Sc₃InO₆ in R3, #146 was studied in r2SCAN, where its density equals 4.763 g/cm³, its mean distance to the nearest neighbour equals 2.077 Å, its lattice constant a equals 5.385 Å, its lattice constant c equals 14.39 Å and its mean distance from the In site to its 6 nearest neighbours equals 2.202 Å.
rutile-type tantalum dioxide was studied in r2SCAN, where its density equals 10.02 g/cm³, its mean distance to the nearest neighbour equals 2.001 Å, its lattice constant a equals 4.974 Å, its lattice constant c equals 2.852 Å and its mean distance from the Ta site to its 6 nearest neighbours equals 2.055 Å. Experimentally, it has a density of 10 g/cm³ (tetragonal, 298 K) and a = 4.709, c = 3.065 Å (tetragonal).
CoCu in R-3m (at 2 GPa) was studied in PBEsol, where its density equals 9.455 g/cm³, its mean distance to the nearest neighbour equals 2.451 Å and its shortest distance from Cu to another atom equals 2.451 Å.
Within PBEsol, Zn₃SnSeTe₃ in R3m, #160 is found to have a density of 6.904 g/cm³, a mean distance to the nearest neighbour of 2.809 Å, a lattice constant a of 4.042 Å, a lattice constant c of 39.60 Å and a mean distance from the Zn site to its 6 nearest neighbours of 2.817 Å.
CaBr2 in R-3m was studied in r2SCAN+rVV10, where its density equals 3.425 g/cm³, its mean distance to the nearest neighbour equals 2.899 Å, its lattice constant a equals 4.235 Å, its lattice constant c equals 37.44 Å and its mean distance from the Ca site to its 6 nearest neighbours equals 2.900 Å. As measured, CaBr2 (Pnnm) has a density of 3.3 g/cm³ (298 K).
Within rVV10, CAl4F6O in R3m is found to have a density of 1.861 g/cm³, a mean distance to the nearest neighbour of 1.630 Å, a lattice constant a of 11.34 Å and a lattice constant c of 6.002 Å.
SrAuS₂ in R3̄m, #166 was studied in r2SCAN (remark: doubtful: the cell's symmetry or starting geometry may have kept it from a lower structure), where its density equals 4.375 g/cm³.
MnHgI2 in C2/m was studied in PBEsol, where its density equals 6.389 g/cm³, its mean distance to the nearest neighbour equals 3.095 Å, its lattice constant a equals 19.11 Å, its lattice constant b equals 4.003 Å, its lattice constant c equals 6.973 Å and its β of the conventional cell equals 97.00 °.
Within PBEsol, LiAsO2 in P4/nmm is found to have a density of 4.292 g/cm³, a mean distance to the nearest neighbour of 1.905 Å, a lattice constant a of 3.168 Å, a lattice constant c of 8.777 Å and a mean distance from the As site to its first shell of neighbours of 1.759 Å.
Pb₄H₆Cl₁₀Si₄ in P1̄, #2 (4.5 GPa) was studied in r2SCAN+D3(BJ), where its density equals 4.600 g/cm³, its mean distance to the nearest neighbour equals 1.930 Å, its shortest distance from Cl to its first shell of neighbours equals 2.032 Å, its longest distance from Cl to its first shell of neighbours equals 2.109 Å and its change in volume equals -23.68 %.
Y3Ru2Sn in P4/mmm was studied in PBEsol, where its density equals 7.694 g/cm³, its mean distance to the nearest neighbour equals 2.957 Å, its lattice constant a equals 3.456 Å, its lattice constant c equals 10.62 Å and its mean distance from the Sn site to its 14 nearest neighbours equals 3.339 Å.
TiWCo₅NiAl₄ in Pmmm, #47 was studied in PBEsol, where its density equals 8.051 g/cm³, its mean distance to the nearest neighbour equals 2.466 Å, its lattice constant a equals 2.784 Å, its lattice constant b equals 4.168 Å, its lattice constant c equals 12.32 Å and its mean distance from the Ni site to its 14 nearest neighbours equals 2.678 Å.
Within r2SCAN, Cu2BiSbS2Cl4 in Amm2 is found to have a density of 5.023 g/cm³, a mean distance to the nearest neighbour of 2.461 Å, a lattice constant a of 8.457 Å, a lattice constant b of 3.937 Å and a mean distance from the Cl site to its first shell of neighbours of 2.910 Å.
SbAl₂B₂As₅ in R3m, #160 was studied in r2SCAN, where its density equals 4.615 g/cm³, its mean distance to the nearest neighbour equals 2.274 Å, its lattice constant a equals 3.721 Å, its lattice constant c equals 51.49 Å and its mean distance from the Sb site to its 4 nearest neighbours equals 2.809 Å.
Within r2SCAN, Fe3AlSiGe in P4/nmm is found to have a density of 7.426 g/cm³, a mean distance to the nearest neighbour of 2.391 Å, a lattice constant a of 3.967 Å and a lattice constant c of 8.392 Å.
Within r2SCAN, Na₂TeF₆ in P3̄1m, #162 (P3̄1m ordered phase, 67% dissimilar pairs) is found to have a density of 3.741 g/cm³ and a mean distance to the nearest neighbour of 2.125 Å.